First-principles data

Q: What does PET-MAD-S 1.6 (machine-learned potential) give for SnLa2CaC [P4/mmm]?
A: The largest normal-mode wavenumber at the simulation cell's Brillouin-zone center is 410.5 cm⁻¹.